rev-vdW-DF2 gives the band of the symmetric Si-Cl stretch of Cl bonded to Si (one mode per cell) at the reacting site after the step SiH2Cl2(g) → SiHCl2* + H* (at two bonded surface atoms (bare Ge and bare Ge)) on otherwise hydrogen-covered silicon (110) face (in-plane cell area of 1.3 nm²) (remark: the product may have lower forms) a mean length of the stretching bonds of 2.074 Å.
rev-vdW-DF2 gives the band of the antisymmetric Si-O stretch of O bonded to two Si (one mode per cell) at the reacting site after the step O-H* + SiH2I2 → O-SiH2I* + HI on amorphous SiO2 with 4.1 OH per nm² (1.5 nm² cell) (remark: one small patch, and a learned potential made the glass; the product may have lower forms) a mean length of the stretching bonds of 1.631 Å.